First-principles data

formula  case  functional  remark  E_vac − EF [eV]
Nb2Se3  Ta substituting for Nb (site 1 of 2) in a sheet, 1 in 14  DFT (r2SCAN)  doubtful  5.29